Computed values

With PBEsol, we obtain for intermetallic ZrCo2Al [Pm-3m, #221] an enthalpy of formation of -0.44 eV atom⁻¹.
Calculations on H6NiO3F3 [R3m, #160] with AM05 (remark: doubtful: it includes the strain energy of another functional's geometry) yield an enthalpy of formation of -1.22 eV atom⁻¹.
With PET-OMat-S (machine-learned potential), we obtain for the tantalum iron arsenide TaFeAs [P-62m, #189] an enthalpy of formation of -0.31 eV atom⁻¹.
With RPA@PBEsol, we obtain for the vanadium copper germanide VCu2Ge [I4/mmm, #139] (remark: doubtful: it includes the strain energy of another functional's geometry) an enthalpy of formation of 0.04 eV atom⁻¹.